Compound, Space group, System, Method, Remark, Surface energy [J/m²]
Mg2Ni4Ir9Cu5, No. 160, (10-11) face, r2SCAN, -, 1.9
Hf2Os4SnSi, P4/mmm, (111) surface, r2SCAN, -, 2.4
GdBi7In8S24, No. 8, (010) face, r2SCAN, -, 0.4
K2(NO2)(NO3), No. 31, (120) face, r2SCAN, -, 0.1
Mg2Ni3Cu, R-3m, "(02-21) surface, no spin", r2SCAN, -, 1.7
Li3Ti3Ta5Ir8Si8, Amm2, (102) surface, r2SCAN, may be polar, 2.0
Sc2CS, No. 194, (0001) face, r2SCAN, -, 1.6
Nb3Ni2Si, Fd-3m, "(331) surface, no spin", r2SCAN, -, 2.7